Kr (Fm-3m) (at 4.5 GPa) was studied in r2SCAN+D3(BJ), where its theoretical minimum direct band gap equals 8.450 eV. When Kr (solid, Fm-3m) at ambient pressure is measured, the band gap is 11.62 eV (4.2 K, exciton absorption series limit).
Within PBE0, CuIrSnSe4 (Imma) is found to have a theoretical minimum direct band gap of 1.615 eV.
MgB2GeO6 (R-3) (+4.5% shear strain between [1-100] and [0001]) was studied in GW (G₀W₀@r2SCAN), where its theoretical minimum direct band gap equals 7.819 eV.
Within hybrid DFT (HSE06), K4ThS4 (C2/m) is found to have a theoretical minimum direct band gap of 3.024 eV, a shear modulus (VRH average) of 11.40 GPa, a Hill-averaged Young's modulus of 29.10 GPa, a Poisson's ratio ν_H in the Hill approximation of 0.276, an isotropic aggregate V_P of 3.594 km/s and a v_t (polycrystal) of 1.999 km/s.
Within rSCAN, In3Al3P2As4 (P3m1) (-0.75% biaxial strain in the (0001) plane) is found to have a theoretical minimum direct band gap of 1.039 eV.
Within PBEsol+D3, MgSnO2 (Pmmn) is found to have a theoretical minimum direct band gap of 1.814 eV.
Within DFT (PBEsol), GaAl2B2As5 (R3m) (on the lattice of InAl2B2As5) is found to have a theoretical minimum direct band gap of 0.168 eV.
Fr2TeCl6 (Fm-3m) (+2.4% biaxial strain in the (110) plane) was studied in CAM-B3LYP, where its theoretical minimum direct band gap equals 6.338 eV and its median photon energy hν for optical transitions equals 12.20 eV.
A nanosheet of W2S2SeTe was studied in evGW0@r2SCAN, where its theoretical minimum direct band gap equals 2.435 eV.
monoclinic InSe (C2/m) was studied in evGW0@r2SCAN, where its theoretical minimum direct band gap equals 2.065 eV. As measured, InSe (rhombohedral, R3m) has a smallest direct gap of 1.35 eV.
Ge5S2Se3 (I4/mmm) was studied in hybrid DFT (HSE06), where its theoretical minimum direct band gap equals 0.152 eV.
Within PBE0, Yb4Sb2O (I4/mmm) (remark: 4f levels left out) is found to have a theoretical minimum direct band gap of 2.138 eV and a median photon energy hν for optical transitions of 5.107 eV.